Calculated properties

With RPBE-D3//r2SCAN+rVV10, we obtain for SiMe3(OH) adsorbed on β-Si3N4(0001) with 6.0 NH2 and 6.0 NH per nm² (coverage 0.67 per nm², intact) (remark: not checked against measurements) an adsorption energy (negative if bound) of -0.73 eV.

With rev-vdW-DF2//r2SCAN+rVV10, we obtain for phenol adsorbed on Si(100)-(2×1), with one H on each dimer atom (coverage 0.85 per nm², intact) (remark: not checked against measurements) an adsorption energy (negative if bound) of -0.35 eV.

With optB88-vdW//rev-vdW-DF2, we obtain for CH3CH2CH2CH3 adsorbed on Si-terminated hexagonal MoSi2(10-11) (remark: the same calculation in rev-vdW-DF2 missed its lab check) an adsorption energy (negative if bound) of -0.50 eV and a formation energy (against CH4(g) and H2(g)) of 1.46 eV.

With r2SCAN+rVV10, we obtain for N2 on the fluorinated β-Ga2O3(010) surface carrying 2.9 terminal and 8.7 bridging F atoms per nm² (coverage 0.73 per nm², intact) (remark: not checked against measurements; the surface is metastable, as it has a lower form) an adsorption energy (negative if bound) of -0.43 eV.

Calculations on HfCp2Cl2 adsorbed on amorphous SiO2 with 2.1 OSiMe3 and 2.1 OH per nm² (coverage 0.69 per nm², intact) with r2SCAN+rVV10 (remark: not checked against measurements; one small patch, and a learned potential made the glass; the surface is metastable, as it has a lower form) yield an adsorption energy (negative if bound) of -0.96 eV.

Calculations on the Zn(C2H5)(hfac) species adsorbed on a (0001)-oriented ruthenium surface (hfac: hexafluoroacetylacetonate) with optB88-vdW//rev-vdW-DF2 (remark: the same calculation in rev-vdW-DF2 missed its lab check) yield an adsorption energy (negative if bound) of -2.99 eV and a formation energy (against Zn(s), CH4(g), H2O(g), HF(g) and H2(g)) of 7.96 eV.

Calculations on HF adsorbed on fluorinated MgO(111), with 13.1 bridging F per nm² (coverage 1.09 per nm², intact) with ωB97M-V//r2SCAN+rVV10 (remark: not checked against measurements) yield an adsorption energy (negative if bound) of -0.13 eV.

Calculations on adsorbed HCOOH on hydroxylated alpha-Al2O3(0001), 15.3 bridging OH/nm² (coverage 0.73 per nm², intact) with ωB97M-V//r2SCAN+rVV10 (remark: not checked against measurements) yield an adsorption energy (negative if bound) of -0.94 eV.

With rev-vdW-DF2//r2SCAN+rVV10, we obtain for SiMeCl3 adsorbed on hydroxylated monoclinic HfO2(-111), with 2.3 terminal OH and 2.3 bridging OH per nm² (coverage 0.76 per nm², intact) (remark: not checked against measurements; at best metastable, as a reacted form is lower in r2SCAN+rVV10) an adsorption energy (negative if bound) of -1.06 eV.

With ωB97M-V//r2SCAN+rVV10, we obtain for Si(OEt)4 adsorbed on hydroxylated anatase TiO2(001), with 4.7 terminal OH per nm² (coverage 0.78 per nm², intact) (remark: not checked against measurements; the real surface's reconstruction is left out) an adsorption energy (negative if bound) of -1.92 eV.

With HSE06-D3//r2SCAN+rVV10, we obtain for iPrOH adsorbed on hydroxylated rutile SnO2(110), with 4.7 terminal OH and 4.7 bridging OH per nm² (coverage 0.78 per nm², intact) (remark: not checked against measurements; depends on the slab's thickness) an adsorption energy (negative if bound) of -0.82 eV.

Calculations on CH3CH2CH2CH3* on Rh(111) with optB88-vdW//rev-vdW-DF2 (remark: the same calculation in rev-vdW-DF2 missed its lab check) yield an adsorption energy (negative if bound) of -0.65 eV and a formation energy (against CH4(g) and H2(g)) of 1.30 eV.

With RPBE//rev-vdW-DF2, we obtain for AlF2I* on Al/Rh-terminated RhAl(110) (remark: the same calculation in rev-vdW-DF2 missed its lab check; a pose with a barely broken bond is lower; some starts fell apart, so it may be short-lived) an adsorption energy (negative if bound) of -1.26 eV and a formation energy (against Al(s), HF(g), HI(g) and H2(g)) of -4.50 eV.

Calculations on atomic O/NiO(100), clean surface (coverage 0.73 per nm²) with r2SCAN+rVV10 (remark: not checked against measurements; no Hubbard U) yield an adsorption energy (negative if bound) of -2.30 eV and an adsorption energy (against half a free O2 molecule) of 0.53 eV.

Calculations on 1,2,4-triazole adsorbed on Mo(110), with half a layer of O in threefold hollows (2×1) (coverage 0.89 per nm², intact) with rev-vdW-DF2 (remark: not checked against measurements) yield an adsorption energy (negative if bound) of -1.23 eV.

With RPA+rSE@PBEsol//r2SCAN+rVV10, we obtain for HF on the 2×1 Ge(100) surface, each dimer half OH- and half H-terminated, with the OH ends all on one side of the row (coverage 0.78 per nm², intact) (remark: not checked against measurements) an adsorption energy (negative if bound) of -0.76 eV.

Calculations on CH3NC(CH3)NCH2* on Ir(111) with r2SCAN+rVV10//rev-vdW-DF2 (remark: the same calculation in rev-vdW-DF2 missed its lab check) yield an adsorption energy (negative if bound) of -3.77 eV and a formation energy (against CH4(g), NH3(g) and H2(g)) of 3.14 eV.

With r2SCAN+rVV10, we obtain for B2H6 on 2×1-reconstructed Si0.5Ge0.5(100) with both atoms of each dimer capped by one Cl (coverage 0.82 per nm², intact) (remark: not checked against measurements; one random arrangement of the alloy) an adsorption energy (negative if bound) of -0.19 eV.

Calculations on H2O adsorbed on bare Ag(111) (coverage 0.87 per nm², intact) with r2SCAN+rVV10 (remark: this method missed its lab check) yield an adsorption energy (negative if bound) of -0.35 eV.

Calculations on O2/GaN(0001) with NH2 and NH3 on the top-layer Ga atoms in a 3:1 ratio (coverage 0.95 per nm², intact) with r2SCAN+rVV10 (remark: not checked against measurements; the slab has an unscreened polarization field) yield an adsorption energy (negative if bound) of -0.13 eV.

With ωB97M-V//r2SCAN+rVV10, we obtain for AlMe2Cl adsorbed on fluorinated monoclinic ZrO2(-111), with 18.0 F per nm² (coverage 0.75 per nm², intact) (remark: not checked against measurements; counts from the monomer, though the vapour can be largely dimers; the surface is metastable, as it has a lower form; at best metastable, as a reacted form is lower in r2SCAN+rVV10; a bond of the surface opens) an adsorption energy (negative if bound) of -1.49 eV.

With rev-vdW-DF2, we obtain for SiI3N(CH3)2/C54-TiSi2(111) (Si-terminated) (remark: this method missed its lab check) an adsorption energy (negative if bound) of -0.92 eV and a formation energy (against CH4(g), NH3(g), SiH4(g), HI(g) and H2(g)) of -1.58 eV.

Calculations on HMe-amd adsorbed on Si-terminated NiSi2(111) (HMe-amd: N,N'-dimethylacetamidine) with rev-vdW-DF2 (remark: this method missed its lab check) yield an adsorption energy (negative if bound) of -1.44 eV and a formation energy (against CH4(g), NH3(g) and H2(g)) of 3.10 eV.

With rev-vdW-DF2//r2SCAN+rVV10, we obtain for EtOH adsorbed on fluorinated bixbyite In2O3(111), with 3.4 bridging F per nm² (coverage 0.56 per nm², intact) (remark: not checked against measurements) an adsorption energy (negative if bound) of -1.23 eV.

Calculations on Ru(CO)4 adsorbed on the Al-terminated RuAl(100) surface with optB88-vdW//rev-vdW-DF2 (remark: the same calculation in rev-vdW-DF2 missed its lab check) yield an adsorption energy (negative if bound) of -3.11 eV and a formation energy (against Ru(s), CH4(g), H2O(g) and H2(g)) of 5.47 eV.

Calculations on SiH3F adsorbed on the Si-terminated Mo5Si3(110) surface with RPBE//rev-vdW-DF2 (remark: the same calculation in rev-vdW-DF2 missed its lab check) yield an adsorption energy (negative if bound) of -0.63 eV and a formation energy (against HF(g), SiH4(g) and H2(g)) of -1.61 eV.